First-principles data

- Cd3HgSeTe3 in Cm: SCAN (remark: doubtful: it includes the strain energy of another functional's geometry) energy of mixing from Cd4SeTe3 and Hg4SeTe3 in the Cm structure 3.048 meV/atom
- Cd2Hg2SeTe3 in Cm: DFT-PBEsol (remark: doubtful: it includes the strain energy of another functional's geometry) energy of mixing from Cd4SeTe3 and Hg4SeTe3 in the Cm structure 2.498 meV/atom